Calculated properties

neutral Ar atom interacting with a neutral Zr atom in vacuum, most stable electronic state found within the spin-unrestricted approach; scalar-relativistic r2SCAN; expectation value of S² (2 Å apart) 2.47; expectation value of S² (2.2 Å apart) 6.00; expectation value of S² (2.4 Å apart) 6.00; expectation value of S² (2.6 Å apart) 6.00; expectation value of S² (2.8 Å apart) 6.00; expectation value of S² (3 Å apart) 6.00
neutral B atom interacting with a neutral Na atom in vacuum, most stable electronic state found within the spin-unrestricted approach; scalar-relativistic r2SCAN; expectation value of S² (0.05 Å apart) 2.01; expectation value of S² (0.07 Å apart) 2.01; expectation value of S² (0.1 Å apart) 2.01; expectation value of S² (0.125 Å apart) 2.02; expectation value of S² (0.15 Å apart) 2.02; expectation value of S² (0.2 Å apart) 2.03
neutral Ge atom interacting with a neutral Sn atom in vacuum, most stable electronic state found within the spin-unrestricted approach; scalar-relativistic r2SCAN; expectation value of S² (0.3 Å apart) 0.00; expectation value of S² (0.35 Å apart) 2.00; expectation value of S² (0.4 Å apart) 1.00; expectation value of S² (0.45 Å apart) 2.01; expectation value of S² (0.5 Å apart) 2.01; expectation value of S² (0.6 Å apart) 0.55
neutral Se atom interacting with a neutral Ta atom in vacuum, most stable electronic state found within the spin-unrestricted approach; scalar-relativistic r2SCAN; expectation value of S² (0.35 Å apart) 0.75; expectation value of S² (0.4 Å apart) 0.75; expectation value of S² (0.45 Å apart) 0.76; expectation value of S² (0.5 Å apart) 0.75; expectation value of S² (0.6 Å apart) 0.75; expectation value of S² (0.7 Å apart) 0.75
an isolated pair of neutral Zn and Rh atoms, lowest electronic state found, spin-unrestricted; scalar-relativistic r2SCAN; expectation value of S² (0.7 Å apart) 0.76; expectation value of S² (0.8 Å apart) 0.76; expectation value of S² (0.9 Å apart) 0.76; expectation value of S² (1 Å apart) 0.77; expectation value of S² (1.1 Å apart) 0.76; expectation value of S² (1.2 Å apart) 0.76
neutral He atom interacting with a neutral As atom in vacuum, most stable electronic state found within the spin-unrestricted approach; scalar-relativistic r2SCAN; expectation value of S² (0.7 Å apart) 0.76; expectation value of S² (0.8 Å apart) 0.76; expectation value of S² (0.9 Å apart) 0.76; expectation value of S² (1 Å apart) 0.76; expectation value of S² (1.1 Å apart) 0.76; expectation value of S² (1.2 Å apart) 0.76
an isolated pair of neutral Li and F atoms, lowest electronic state found, spin-unrestricted; scalar-relativistic r2SCAN; expectation value of S² (1.2 Å apart) 0.00
neutral Mn atom interacting with a neutral Mo atom in vacuum, most stable electronic state found within the spin-unrestricted approach; scalar-relativistic r2SCAN; expectation value of S² (0.6 Å apart) 3.76; expectation value of S² (0.7 Å apart) 0.79; expectation value of S² (0.8 Å apart) 0.79; expectation value of S² (0.9 Å apart) 0.80; expectation value of S² (1 Å apart) 0.85; expectation value of S² (1.1 Å apart) 0.93
neutral Mo atom interacting with a neutral In atom in vacuum, most stable electronic state found within the spin-unrestricted approach; scalar-relativistic r2SCAN; expectation value of S² (0.8 Å apart) 0.77; expectation value of S² (0.9 Å apart) 0.77; expectation value of S² (1 Å apart) 0.76; expectation value of S² (1.1 Å apart) 0.76; expectation value of S² (1.2 Å apart) 0.77; expectation value of S² (1.3 Å apart) 0.78
an isolated pair of neutral Ru and Rh atoms, lowest electronic state found, spin-unrestricted; scalar-relativistic r2SCAN; expectation value of S² (1.3 Å apart) 0.76; expectation value of S² (1.4 Å apart) 0.76; expectation value of S² (1.5 Å apart) 0.76; expectation value of S² (1.6 Å apart) 0.80; expectation value of S² (1.8 Å apart) 3.80; expectation value of S² (2 Å apart) 8.81
neutral Ag atom interacting with a neutral Tl atom in vacuum, most stable electronic state found within the spin-unrestricted approach; scalar-relativistic r2SCAN; expectation value of S² (1.5 Å apart) 2.01; expectation value of S² (1.6 Å apart) 2.01; expectation value of S² (1.8 Å apart) 0.00; expectation value of S² (2 Å apart) 0.00; expectation value of S² (2.2 Å apart) 0.00; expectation value of S² (2.4 Å apart) 0.00
an isolated pair of neutral C and Ta atoms, lowest electronic state found, spin-unrestricted; scalar-relativistic r2SCAN; expectation value of S² (0.2 Å apart) 0.75; expectation value of S² (0.25 Å apart) 0.75; expectation value of S² (0.3 Å apart) 0.75; expectation value of S² (0.35 Å apart) 0.75; expectation value of S² (0.4 Å apart) 0.75; expectation value of S² (0.45 Å apart) 0.75
neutral Al atom interacting with a neutral Bi atom in vacuum, most stable electronic state found within the spin-unrestricted approach; scalar-relativistic r2SCAN; expectation value of S² (0.25 Å apart) 2.01; expectation value of S² (0.3 Å apart) 2.00; expectation value of S² (0.35 Å apart) 2.00; expectation value of S² (0.4 Å apart) 2.00; expectation value of S² (0.45 Å apart) 2.00; expectation value of S² (0.5 Å apart) 2.01
an isolated pair of neutral Co and As atoms, lowest electronic state found, spin-unrestricted; scalar-relativistic r2SCAN; expectation value of S² (0.6 Å apart) 2.01; expectation value of S² (0.7 Å apart) 2.01; expectation value of S² (0.8 Å apart) 0.00; expectation value of S² (0.9 Å apart) 2.01; expectation value of S² (1 Å apart) 2.25; expectation value of S² (1.1 Å apart) 2.01
an isolated pair of neutral Nb and Xe atoms, lowest electronic state found, spin-unrestricted; scalar-relativistic r2SCAN; expectation value of S² (0.8 Å apart) 0.76; expectation value of S² (0.9 Å apart) 3.76; expectation value of S² (1 Å apart) 3.76; expectation value of S² (1.1 Å apart) 3.76; expectation value of S² (1.2 Å apart) 0.77; expectation value of S² (1.3 Å apart) 3.76
neutral C atom interacting with a neutral Cd atom in vacuum, most stable electronic state found within the spin-unrestricted approach; scalar-relativistic r2SCAN; expectation value of S² (1 Å apart) 2.01; expectation value of S² (1.1 Å apart) 2.01; expectation value of S² (1.2 Å apart) 2.01; expectation value of S² (1.3 Å apart) 2.01; expectation value of S² (1.4 Å apart) 2.01; expectation value of S² (1.5 Å apart) 2.02
neutral Al atom interacting with a neutral Rh atom in vacuum, most stable electronic state found within the spin-unrestricted approach; scalar-relativistic r2SCAN; expectation value of S² (1.8 Å apart) 0.00; expectation value of S² (2 Å apart) 0.00
neutral K atom interacting with a neutral Tc atom in vacuum, most stable electronic state found within the spin-unrestricted approach; scalar-relativistic r2SCAN; expectation value of S² (0.6 Å apart) 0.00; expectation value of S² (0.7 Å apart) 0.00; expectation value of S² (0.8 Å apart) 0.00; expectation value of S² (0.9 Å apart) 0.00; expectation value of S² (1 Å apart) 2.01; expectation value of S² (1.1 Å apart) 2.01
neutral Ge atom interacting with a neutral La atom in vacuum, most stable electronic state found within the spin-unrestricted approach; scalar-relativistic r2SCAN; expectation value of S² (0.7 Å apart) 8.77; expectation value of S² (0.8 Å apart) 0.78; expectation value of S² (0.9 Å apart) 0.75; expectation value of S² (1 Å apart) 0.76; expectation value of S² (1.1 Å apart) 0.76; expectation value of S² (1.2 Å apart) 0.76
an isolated pair of neutral O and I atoms, lowest electronic state found, spin-unrestricted; scalar-relativistic r2SCAN; expectation value of S² (1.8 Å apart) 0.76
neutral Zr atom interacting with a neutral Xe atom in vacuum, most stable electronic state found within the spin-unrestricted approach; scalar-relativistic r2SCAN; expectation value of S² (2.4 Å apart) 6.01; expectation value of S² (2.6 Å apart) 6.01; expectation value of S² (2.8 Å apart) 6.00; expectation value of S² (3 Å apart) 6.00; expectation value of S² (3.25 Å apart) 6.00
neutral Al atom interacting with a neutral Y atom in vacuum, most stable electronic state found within the spin-unrestricted approach; scalar-relativistic r2SCAN; expectation value of S² (1.1 Å apart) 6.10; expectation value of S² (1.2 Å apart) 0.00; expectation value of S² (1.3 Å apart) 0.00; expectation value of S² (1.4 Å apart) 0.00; expectation value of S² (1.5 Å apart) 0.00; expectation value of S² (1.6 Å apart) 0.00
neutral K atom interacting with a neutral Zn atom in vacuum, most stable electronic state found within the spin-unrestricted approach; scalar-relativistic r2SCAN; expectation value of S² (1.1 Å apart) 0.76; expectation value of S² (1.2 Å apart) 0.76; expectation value of S² (1.3 Å apart) 0.76; expectation value of S² (1.4 Å apart) 0.76; expectation value of S² (1.5 Å apart) 0.76; expectation value of S² (1.6 Å apart) 0.76
neutral Br atom interacting with a neutral In atom in vacuum, most stable electronic state found within the spin-unrestricted approach; scalar-relativistic r2SCAN; expectation value of S² (0.7 Å apart) 0.00; expectation value of S² (0.8 Å apart) 0.00; expectation value of S² (0.9 Å apart) 0.00; expectation value of S² (1 Å apart) 0.00; expectation value of S² (1.1 Å apart) 0.00; expectation value of S² (1.2 Å apart) 0.00
neutral He atom interacting with a neutral Tl atom in vacuum, most stable electronic state found within the spin-unrestricted approach; scalar-relativistic r2SCAN; expectation value of S² (0.35 Å apart) 3.75; expectation value of S² (0.4 Å apart) 3.75; expectation value of S² (0.45 Å apart) 3.75; expectation value of S² (0.5 Å apart) 3.75; expectation value of S² (0.6 Å apart) 3.75; expectation value of S² (0.7 Å apart) 0.75
an isolated pair of neutral Sb and Ba atoms, lowest electronic state found, spin-unrestricted; scalar-relativistic r2SCAN; expectation value of S² (0.8 Å apart) 8.75; expectation value of S² (0.9 Å apart) 2.09; expectation value of S² (1 Å apart) 0.75; expectation value of S² (1.1 Å apart) 0.75; expectation value of S² (1.2 Å apart) 0.75; expectation value of S² (1.3 Å apart) 0.75
an isolated pair of neutral Zr and Rh atoms, lowest electronic state found, spin-unrestricted; scalar-relativistic r2SCAN; expectation value of S² (0.7 Å apart) 3.76; expectation value of S² (0.8 Å apart) 0.77; expectation value of S² (0.9 Å apart) 0.77; expectation value of S² (1 Å apart) 0.77; expectation value of S² (1.1 Å apart) 0.77; expectation value of S² (1.2 Å apart) 0.79
an isolated pair of neutral Sr and Cs atoms, lowest electronic state found, spin-unrestricted; scalar-relativistic r2SCAN; expectation value of S² (1.4 Å apart) 3.76; expectation value of S² (1.5 Å apart) 3.76; expectation value of S² (1.6 Å apart) 0.76; expectation value of S² (1.8 Å apart) 0.76; expectation value of S² (2 Å apart) 0.88; expectation value of S² (2.2 Å apart) 0.85
neutral S atom interacting with a neutral In atom in vacuum, most stable electronic state found within the spin-unrestricted approach; scalar-relativistic r2SCAN; expectation value of S² (0.25 Å apart) 0.75; expectation value of S² (0.3 Å apart) 0.75; expectation value of S² (0.35 Å apart) 0.75; expectation value of S² (0.4 Å apart) 3.76; expectation value of S² (0.5 Å apart) 0.76; expectation value of S² (0.6 Å apart) 0.75
an isolated pair of neutral Na and Sr atoms, lowest electronic state found, spin-unrestricted; scalar-relativistic r2SCAN; expectation value of S² (1.8 Å apart) 0.90; expectation value of S² (2 Å apart) 0.92; expectation value of S² (2.2 Å apart) 0.93; expectation value of S² (2.4 Å apart) 0.94; expectation value of S² (2.6 Å apart) 0.78; expectation value of S² (2.8 Å apart) 0.78
neutral C atom interacting with a neutral Xe atom in vacuum, most stable electronic state found within the spin-unrestricted approach; scalar-relativistic r2SCAN; expectation value of S² (0.15 Å apart) 0.00; expectation value of S² (0.2 Å apart) 0.00; expectation value of S² (0.25 Å apart) 0.00; expectation value of S² (0.3 Å apart) 0.00; expectation value of S² (0.35 Å apart) 0.00; expectation value of S² (0.4 Å apart) 2.01
neutral Kr atom interacting with a neutral I atom in vacuum, most stable electronic state found within the spin-unrestricted approach; scalar-relativistic r2SCAN; expectation value of S² (1.3 Å apart) 0.75; expectation value of S² (1.4 Å apart) 0.75; expectation value of S² (1.5 Å apart) 0.75; expectation value of S² (1.6 Å apart) 0.75; expectation value of S² (1.8 Å apart) 0.75; expectation value of S² (2 Å apart) 0.75